When the Sn–vacancy complex (SnHf–VO) in monoclinic HfO2 (on O bonded to 3 Hf at 2.08 Å on average, magnetization 1 μB per cell at charge +1 and 0 μB per cell at charge 0) is calculated with DD-r2SCAN (remark: one charge is never the lowest (negative U); such values missed their lab check), the emission FWHM at 0 K for electron capture in charge state +1 is 0.49 eV.